We ran HSE on a V_Zn-Al_Zn pair in zinc(II) selenide and found that its transition level above valence band (0/-1) is 0.38 eV and its transition level below conduction band (0/-1) is 2.04 eV.

When P on S's site in SrS3 (space group Aea2) (site 4a at 0 0 0.46) is calculated with HSE, the transition level above valence band (0/-1) is 1.00 eV and the transition level below conduction band (0/-1) is 1.02 eV.